Calculated properties

Formula  Case  Theory  Remark  Result
amorphous In-Ga oxide (In:Ga = 1:5)  O atom (bonded to 3 Ga; 2.98 Å from the defect) at an O vacancy (charge +2; the missing O was bonded to 3 Ga; nearest metals Ga at 1.7 Å, Ga at 2.1 Å, Ga at 2.2 Å, Ga at 2.4 Å and Ga at 3.2 Å)  HSE06 on r2SCAN geometries  such values missed their lab check; a learned potential made the glass  ¹⁷O quadrupolar coupling constant C_Q 6.26 MHz
amorphous In-Ga-O with In:Ga = 3:1  In atom (bonded to 6 O at 2.04 to 2.36 Å), quenched structure 1, no defects  r²SCAN  such values missed their lab check, which had only other elements; a learned potential made the glass  ¹¹⁵In NMR quadrupolar coupling parameter C_Q -319 MHz; asymmetry parameter η of the electric field gradient tensor 0.79
monoclinic hafnium oxide  (In(Hf)–V(O)) defect complex, O site type: 3 × Hf at mean 2.08 Å, spin polarization 0 μB at q = +1 and 1 μB at q = 0  r²SCAN  one charge is never the lowest (negative U); the host also self-traps holes; such barriers missed their lab check, and real ones can be far lower  classical hole-capture energy barrier from the crossing of the configuration-coordinate curves, initial charge 0 0.61 eV; Marcus barrier for valence-band hole capture by the 0 charge state 0.52 eV
two-atom system of uncharged P and Co in free space  lowest electronic state found, head-on collision, vs. center-of-mass energy  scalar-relativistic PBE0  not checked against measurements  closest-approach distance at 1000 eV 0.4625 Å; closest-approach distance at 3000 eV 0.3079 Å
fluorine-passivated β-Ga2O3(010) with 11.6 fluorine atoms per nm²  reaction Ga(OCH3)3* → Ga vacancy + Ga(OCH3)3(g) at a top Ga atom (originally bonded to 3 F and 2 O), lateral cell area of 1.37 nm²  RPBE//r2SCAN+rVV10  not checked against measurements; a state may be metastable; the surface is metastable, as it has a lower form  etch product desorption energy 2.24 eV
N on O's site in amorphous In-Ga-Zn oxide (In:Ga:Zn = 1:3:2)  at an O site originally bonded to Ga at 1.84 Å, Zn at 1.89 Å, In at 2.16 Å  r²SCAN  a learned potential made the glass; not checked against measurements, and a related check on crystals missed; a single hole may be bound too weakly; one site in one model; may include the glass's own relaxation  correlation energy U 0.82 eV
gaseous MoMeF4  name: tetrafluoro(methyl)molybdenum  ωB97X-D3(BJ)  -  largest ∠F–Mo–F 179 degrees
Mg_5 on graphene  without surface reaction  GGA-PBEsol  the same calculation in r2SCAN+rVV10 missed its lab check; a larger cell may hold a lower, longer shape  energy of the heaped or upright form less the flat-lying form -0.56 eV
non-crystalline In–Ga–Zn oxide with [In]:[Ga]:[Zn] = 5:1:3  In atom (bonded to 5 O; to 6 O without the defect; 2.32 Å from the defect) at an O vacancy holding one H (charge +1; as H on metal; the missing O was bonded to 3 In and 1 Zn; nearest metals Zn at 1.8 Å, In at 2.2 Å, In at 2.3 Å, In at 2.5 Å and In at 3.6 Å)  r²SCAN  such values missed their lab check, which had only other elements; a learned potential made the glass  ¹¹⁵In NMR quadrupolar coupling parameter C_Q -205 MHz; asymmetry parameter η of the electric field gradient tensor 0.31
gaseous Ir(acac)3⁻  doublet, anion of: tris(acetylacetonato)iridium  ωB97X-D3(BJ)  the ion is at best metastable  Hirshfeld charge on Ir 0.42 e; least positive Hirshfeld charge on one acetylacetonato ligand -0.86 e; most positive Hirshfeld charge on one acetylacetonato ligand -0.27 e; Hirshfeld Nα − Nβ for the Ir atom 0.03; lowest Hirshfeld spin population on one acetylacetonato ligand 0.00; highest Hirshfeld spin population on one acetylacetonato ligand 0.97
free-standing ZrO2 slab (parent phase: polar orthorhombic Pca21, orientation: (011), cation layers: 8)  polar axis [001], HF-covered surfaces (1 HF/38 Å² each)  LDA on r2SCAN+rVV10 geometries  not checked against measurements; it may have no barrier to the lower form; sensitive to the arrangement of H; only metastable  ΔE_vac (P+ surface minus P− surface) -1.67 eV
the (10-19)[1-210] symmetric tilt grain boundary in hcp Ru  -  r²SCAN  this method missed its lab check  interfacial energy of the grain boundary 1.806 J/m^2; excess volume per unit area 0.21 Å
amorphous In-Ga-Zn oxide (In:Ga:Zn = 1:4:1)  O vacancy (charge +1; the missing O was bonded to 3 Ga; nearest metals Ga at 1.7 Å, Ga at 2.1 Å, Ga at 2.4 Å, Ga at 3.4 Å and In at 3.6 Å)  LAK on r2SCAN geometries  not checked against measurements; a learned potential made the glass; this form is never the stable one in HSE06  root-mean-square width of the entire electron spin resonance spectrum arising from indium, gallium and hydrogen hyperfine interactions 53.5 mT; standard deviation σ of the entire In, Ga and H hyperfine pattern in ESR after removing the nucleus with the largest contribution 34.2 mT; participation ratio (PR) of the spin density as a fraction of a roughly 170-atom cell 0.050
bulk InP (F-43m) in which Mg substitutes for 6.25% of the In (N_Mg = 1.2×10²¹ cm⁻³)  ordered neutral dopants, r2SCAN+rVV10 lattice parameters of the pristine host, spin-orbit coupling neglected  r²SCAN  not checked against measurements  valence band maximum relative to the Fermi level in the undoped crystal with the same hole density and a uniform neutralising background 0.271 eV
H/Si(110) at 1 ML coverage (one H atop each surface Si)  band of the antisymmetric Hf-Cl stretch of Cl bonded to Hf (2 modes per cell) at the reacting site after the step Si-H* + HfCl4 → Si-HfCl3* + HCl, lateral cell size 1.3 nm²  GGA-PBEsol  the product may have lower forms  average length of the stretching bonds 2.295 Å
reaction EtCpH* → (EtCp)* + H* on Ni-terminated δ-Ni2Si(100) (axes b < a < c)  EtCpH: 1-ethylcyclopentadiene  rev-vdW-DF2  -  C-H separation at the saddle point for the dissociating bond 1.43 Å; modulus of the imaginary harmonic frequency of the transition structure on a rigid slab 730 1/cm; q_ads(TS), net Bader charge -0.21 e; zero-point energy contribution to the forward activation barrier -0.17 eV